First-principles data

compound & symmetry & case & theory & computed VBM–CBM gap [eV] & experiment \\
\hline
Heusler TiNi2Al & - & - & r²SCAN & 0.0 & band gap = 0 eV (Heusler, a metal, no gap) \\
Co3NiSi8 & Pm-3m & - & PBEsol & 0.0 & - \\
SrMg2Si2 & P-3m1, No. 164 & - & PBE & 0.0 & - \\
zinc-blende CdS & F-43m & +4.5% biaxial strain in the (001) plane, other dimensions held & HSE06@PBE & 1.7 & unstrained CdS (cubic, F-43m): band gap = 2.41 eV \\